Computed values

CaAgCu4 in F-43m, neutral Cu-on-Ag antisite, 24-atom cell by HSE06 -> electronic DOS in a window of about ±0.4 eV centered on the Fermi energy 0.323 states/eV per atom